r²SCAN ΔSCF on r²SCAN+rVV10 geometries run on bare Cu(111) surface, Mo atom (in F5Mo; bonded to 5 F, and to Cu of the surface) of the adsorbed product of the step MoF6 → MoF5* + F*, coverage 1.14 per nm² (remark: not checked against measurements; may be in another magnetic state; the product may have lower forms; less sure for a transition metal in a compound) finished: work-function-corrected Mo 3d5/2 binding energy shift vs. Mo with 6 bonded F neighbours in MoF6 vapour (Φ of the adsorbate-free surface added) = -9.95 eV, Mo 3d5/2 binding-energy shift excluding final-state relaxation, with the pre-adsorption surface work function added (reference: Mo bonded to 6 F in gas-phase MoF6) = -3.97 eV, final-state (FS) term of the Mo 3d5/2 CLS (ref. Mo bound to 6 F in MoF6 gas, adsorbate-free surface WF added) = -5.98 eV
r²SCAN ΔSCF on r²SCAN+rVV10 geometries run on fluorinated anatase TiO2(101), with 5.2 terminal F and 5.2 bridging F per nm², Mo atom (in Cl2MoO2; bonded to 2 O and 2 Cl, and to 2 F of the surface) of reacted MoO2Cl2 (turned into Cl2FMoO2 (with F from the slab, on F and Ti)), coverage 0.86 per nm² (remark: not checked against measurements; other products may be lower; less sure, as electrons probably drifted into a level that the hole pulls down; less sure for a transition metal in a compound) finished: Mo 3d5/2 core-level shift relative to Mo bonded to 2 O and 2 Cl in gas-phase MoO2Cl2 = 0.33 eV, final-state (relaxation) contribution to the Mo 3d5/2 binding-energy shift vs Mo bound to 2 O and 2 Cl in gaseous MoO2Cl2 = -1.80 eV
HSE06 ΔSCF on r²SCAN+rVV10 geometries run on amorphous InGaZnO4 with 6.9 OH per nm², Mo atom (in F4HMoO; bonded to 4 F and O, and to 2 O of the surface) of the adsorbed product of the step O-MoF5* + H2O → O-MoF4(OH)* + HF (earlier: MoF6 binds at O-H and loses F as HF), coverage 0.86 per nm² (remark: not checked against measurements; one small patch, and a learned potential made the glass; the surface is metastable, as it has a lower form; the product may have lower forms; less sure, as electrons probably drifted into a level that the hole pulls down; less sure for a transition metal in a compound) finished: ΔBE(Mo 3d5/2) vs. gas-phase MoF6 (reference Mo bonded to 6 F) = -4.82 eV
HSE06 ΔSCF on r²SCAN+rVV10 geometries run on Si0.5Ge0.5(100) with OH and H coadsorbed at the Si and Ge sites, respectively, of every dimer, on alternate sides of the row, Mo atom (in F6Mo; bonded to 6 F, and to Ge of the surface) of reacted MoF6 (split into F5Mo (on Ge) and F (on Si)), coverage 0.82 per nm² (remark: not checked against measurements; one random arrangement of the alloy; other products may be lower; less sure, as electrons probably drifted into a level that the hole pulls down; functionals disagree widely; less sure for a transition metal in a compound) finished: ΔBE(Mo 3d5/2) vs. gas-phase MoF6 (reference Mo bonded to 6 F) = -7.88 eV
r²SCAN ΔSCF on r²SCAN+rVV10 geometries run on hexagonal La2O3(0001) hydroxylated to 10.0 OH groups/nm², Mo atom (bonded to 2 O and 2 Cl, and to 2 O of the surface) of intact adsorbed MoO2Cl2, coverage 0.83 per nm² (remark: not checked against measurements; one of several forms of this termination; the surface is metastable, as it has a lower form; partly dissociated, with a bond stretched by over 18%; a bond of the surface opens; a little less sure, as it converged slowly; less sure for a transition metal in a compound) finished: Mo 3d5/2 core-level shift relative to Mo bonded to 2 O and 2 Cl in gas-phase MoO2Cl2 = -3.65 eV, final-state (relaxation) contribution to the Mo 3d5/2 binding-energy shift vs Mo bound to 2 O and 2 Cl in gaseous MoO2Cl2 = -1.62 eV
HSE06 ΔSCF on r²SCAN+rVV10 geometries run on amorphous SiO2 with 4.1 OH groups/nm², Mo atom (in Cl2Mo; bonded to 2 Cl, and to 3 O of the surface) of the adsorbed product of the step O-H* + (O)2MoCl3* → (O)3MoCl2* + HCl (earlier: MoCl5 binds at O-H and loses Cl as HCl, then the grafted group loses Cl as HCl to another O-H), coverage 0.69 per nm² (remark: not checked against measurements; one small patch, and a learned potential made the glass; the surface is metastable, as it has a lower form; the product may have lower forms; about the mean of a spin-split line; functionals disagree widely; less sure for a transition metal in a compound) finished: Mo 3d5/2 binding energy shift referenced to Mo bonded to 6 C in gaseous molybdenum hexacarbonyl = 4.37 eV
RPBE ΔSCF on r²SCAN+rVV10 geometries run on bare Ni(111) surface, Mo atom (in ClMoO2; bonded to 2 O and Cl, and to Ni of the surface) of the adsorbed product of the step MoO2Cl2 → MoO2Cl* + Cl*, coverage 1.20 per nm² (remark: not checked against measurements; the product may have lower forms; less sure for a transition metal in a compound) finished: vacuum-referenced Mo 3d5/2 binding-energy shift (work function of the adsorbate-free surface added) vs. gas-phase MoO2Cl2 (Mo bonded to 2 O and 2 Cl) = -4.89 eV